First-principles data

aqueous cleavage of the B-O bond of B(OH)2-OSi(OH)3 (a cluster model of borosilicate glass) by HF with H3PO4, 3 further explicit waters, etchant at 1 mol/L, its parts already together, associative path | ωB97M-V/C-PCM//B3LYP-D4 (remark: this method missed its lab check) | G_rel of the reactant complex (RC) at 25 °C, with the infinitely separated reactants set to zero: 30.7 kJ/mol | Gibbs energy of activation Δ‡G for TS1 measured from the isolated reactants (formation of the B-F bond, 25 °C): 42.4 kJ/mol | ΔG of the first intermediate (adduct) vs. separated reactants at 25 °C: 33.1 kJ/mol | TS2 free energy referenced to the free reactants (H-transfer step, T = 25 °C): 31.8 kJ/mol | Gibbs free energy of the second intermediate (adduct) relative to the separated reactants at 25 °C: 33.8 kJ/mol | Gibbs energy ΔG of the B–O bond-breaking transition state TS3 at 25 °C referenced to infinitely separated reactants: 56.9 kJ/mol
clean Ru(0001) surface, reaction HfCp(NMe2)3 → Hf(C5H5)(NMe2)2* + NMe2* (HfCp(NMe2)3 = (cyclopentadienyl)tris(dimethylamido)hafnium) at a full inhibitor layer of acetylacetone (enol) (bound by Hacac → C5H7O2* + ½ H2; 2.5 per nm²), 1.57 nm² cell, gas at 10 Pa | transition-state theory on optB88-vdW//r2SCAN+rVV10 (remark: not checked against measurements; an unconfirmed saddle; the inhibitors move aside, over an unknown barrier; with estimated vibrations) | log10(k/s⁻¹) from the adsorbed state at 250 °C: -17.2
amorphous In-Zn oxide (In:Zn = 1:3), In atom (bonded to 6 O; to 4 O without the defect; 3.99 Å from the defect) at interstitial H (charge -1; as H on metal; nearest metals Zn at 1.7 Å, Zn at 1.7 Å, Zn at 2.6 Å, Zn at 2.6 Å and Zn at 2.7 Å) | r²SCAN (remark: not checked against measurements; a learned potential made the glass; usually not the lowest form at this charge; without the cell's charged background, about 0.2 eV higher per unit of positive charge; with the core hole its sign may differ) | In 1s binding energy shift in the initial-state approximation, relative to the In mean in the pristine film: -0.06 eV | change in the atom's initial-state In 1s binding energy on introducing the defect: -0.35 eV
CH₃NH₂(a) → CH₂NH₂(a) + H(a) on the Mo(111) facet | rev-vdW-DF2 (remark: this method missed its lab check) | activation energy from the adsorbed reactant: 0.75 eV | TS energy vs. gas-phase reactant: -0.51 eV
decomposition of surface-bound Ta(CH₃)₂ to surface-bound Ta(CH₃) and CH₃ on aluminum-terminated Al₃Ta(110) | r2SCAN+rVV10//rev-vdW-DF2 (remark: the same calculation in rev-vdW-DF2 missed its lab check; the saddle has no imaginary mode on a rigid slab) | activation energy from the adsorbed reactant: 0.87 eV
nickel monoaluminide (NiAl) [Pm-3m], Au diffusion by exchange with a vacancy, on Ni's site, paired with a vacancy of Ni, rich limits set by the pure elements or spontaneous vacancies, ignoring other compounds | r²SCAN (remark: this method missed its lab check; an upper bound; diffusion in real samples may be far faster) | Ni-rich activation energy for diffusion via equilibrium vacancies: 3.73 eV | Al-rich activation energy for diffusion via equilibrium vacancies: 2.67 eV
amorphous InGaZnO4, O atom (bonded to 3 In; 3.43 Å from the defect) at interstitial H (charge -1; as a hydroxyl; nearest metals Ga at 2.5 Å, In at 2.7 Å, In at 2.9 Å, In at 2.9 Å and Zn at 3.0 Å) | r²SCAN (remark: such values missed their lab check; a learned potential made the glass; it may ionize in a larger cell; metals trap two of the electrons, and in HSE06 such forms are almost never as stable as charge +1; includes a lasting rearrangement of the glass) | ¹⁷O quadrupole coupling C_Q (eQV_zz/h): 4.79 MHz | EFG tensor asymmetry: 0.77
copper dialuminide (CuAl₂) [I4/mcm], Ta diffusion by exchange with a vacancy, on Al's site, paired with a vacancy of Al | r²SCAN (remark: this method missed its lab check) | diffusion activation energy at constant vacancy concentration: 0.90 eV